crystal; method; remark; result
Fd-3m MgAl2O4(111) on P63/mmc Al5C3N(0001); r2SCAN+rVV10; -; "work of separation 1.96 J/m²; shortest distance across 1.91 Å; interface dipole -1.93 eV"
zinc-blende ZnTe (100)/cubic PrN (100), coincidence cell 2; r2SCAN+rVV10; -; "work of separation 1.10 J/m²; shortest distance across 1.96 Å; interface dipole 1.80 eV"
cubic PbSe (111)/hexagonal MoS2 (0001); r2SCAN+rVV10; -; "work of separation 0.282 J/m²; shortest distance across 3.23 Å; interface dipole -0.696 eV"
Sc (0001) on top of fluorite-structured CaF2 (111); r2SCAN+rVV10; this method failed a lab check: a work of adhesion's change between two substrates; "work of separation 0.770 J/m²; work of adhesion (at most twice the metal's surface energy) 0.771 J/m²; contact angle 119 degrees"
fergusonite GdNbO4 (010)/rhombohedral Bi2Te2S (0001); r2SCAN+rVV10; -; "work of separation 0.320 J/m²; shortest distance across 3.18 Å; interface dipole 0.148 eV"
body-centered tetragonal In (110)/FeB-type ZrGe (001); r2SCAN+rVV10; -; "work of separation 1.57 J/m²; shortest distance across 2.80 Å; contact potential 0.218 eV"
tetragonal Hf2Ge (211)/rhombohedral RbTbS2 (0001); r2SCAN+rVV10; this method failed a lab check: work of separation; work of separation 0.290 J/m²
P-3m1 Mg3Nb6O11(11-20) on P21/m ZrSe3(001); r2SCAN+rVV10; -; "work of separation 1.27 J/m²; shortest distance across 2.52 Å; interface dipole -1.05 eV"
spinel Co3O4 (111)/rhombohedral Al4C3 (0001); r2SCAN+rVV10; -; "work of separation 1.63 J/m²; shortest distance across 1.79 Å; interface dipole 0.0405 eV"
Ta(110) on KCl(110) (rock salt structure); r2SCAN+rVV10; this method failed a lab check: a work of adhesion's change between two substrates; "work of separation 0.590 J/m²; work of adhesion (at most twice the metal's surface energy) 0.595 J/m²; contact angle 142 degrees"
cubic BP (100)/orthorhombic ScAlN2 (010) [wurtzite (10-10)]; r2SCAN+rVV10; -; "work of separation 2.85 J/m²; shortest distance across 1.37 Å; interface dipole 3.53 eV"
bcc Li (110)/cubic TmAu (110); r2SCAN+rVV10; -; "work of separation 1.57 J/m²; shortest distance across 2.78 Å; contact potential -0.373 eV"